Computed values

[PBEsol] Al4N3P [Pmm2]: electronic DOS in a window of about ±0.2 eV centered on the Fermi energy = 0.095 states/eV per atom, Hill shear modulus = 79.95 GPa, E_Hill = 204.3 GPa, ν (Hill average) = 0.277, empirically estimated Vickers hardness = 12.07 GPa, v_L (polycrystal) = 9.242 km s⁻¹
[vdW-DF3-opt1] HfHgSe₂ [R3̄m, no. 166], using the HfHgS₂ cell parameters: electronic DOS in a window of about ±0.2 eV centered on the Fermi energy = 0.159 states/eV per atom, average v_F = 3.439 10⁵ m/s
[PBEsol] AgCu₂I₄ [P4̄2m, no. 111], ε_biax = -2.4% in the (001) plane (remark: doubtful: the average over energy may be far from the value at the Fermi level itself, and can even change the other way): electronic DOS in a window of about ±0.2 eV centered on the Fermi energy = 0.692 states/eV per atom
[r2SCAN] PtAu₅ [Cmmm, no. 65], ε_biax = -1.2% in the (100) plane: electronic DOS in a window of about ±0.2 eV centered on the Fermi energy = 0.277 states/eV per atom, total energy per atom referenced to zero strain = 2.068 meV atom⁻¹, mean in-plane stress σ_∥ (positive = tensile) = -1.717 GPa
[r²SCAN+SOC] Ag4Zn2Ga [Cmmm]: electronic DOS in a window of about ±0.2 eV centered on the Fermi energy = 0.305 states/eV per atom
[LDA] SrBaAgBi [F-43m], on the lattice of SrCaAgBi (remark: doubtful): electronic DOS in a window of about ±0.2 eV centered on the Fermi energy = 0.087 states/eV per atom
[r²SCAN+SOC] Mg₂ScZn [P4mm, no. 99]: electronic DOS in a window of about ±0.2 eV centered on the Fermi energy = 0.719 states/eV per atom
[SG4] BaSrAg4 [Immm], on the lattice of BaSrCu4: electronic DOS in a window of about ±0.2 eV centered on the Fermi energy = 0.425 states/eV per atom